According to r2SCAN, a Mo interstitial (Mo_i) in zircon-type hafnium silicate (remark: the spin is unsure; a lower state may be missing) has a N_unpaired (q = +6) of 0.0, a N_unpaired (q = +5) of 1, a N_unpaired (q = +3) of 3, a N_unpaired (q = +2) of 2, a N_unpaired (q = +1) of 1 and a N_unpaired (q = 0) of 0.0.